crystal	symmetry	case	theory	refractive index at 193 nm, if that lies below the direct gap	birefringence at 193 nm, if that lies below the direct gap
cubic RbSb(BF4)F3	P213	gap: HSE06, wavelength: 193, thickness: 500	r2SCAN with independent particles and HSE06's gap, at 193 nm	1.67	0.000